Calculated properties

An O atom (bonded to 1 In, 1 Ga and 1 Zn; 3.94 Å from the defect) at an O vacancy holding two H (charge +2; as one H on metal and a hydroxyl; the missing O was bonded to 2 In, 1 Ga and 1 Zn; nearest metals Zn at 2.0 Å, Ga at 2.1 Å, In at 2.6 Å, In at 2.7 Å and Ga at 3.3 Å) in amorphous InGaZnO4 of low density (4.75 g/cm³) was studied in r2SCAN (remark: not checked against measurements; a learned potential made the glass; without the cell's charged background, about 0.2 eV higher per unit of positive charge; with the core hole its sign may differ), where its initial-state O 1s core-level shift (CLS) from the mean O binding energy in the defect-free film equals -0.22 eV and its initial-state O 1s core-level shift (CLS) from the same atom's binding energy in the pristine structure equals -0.15 eV.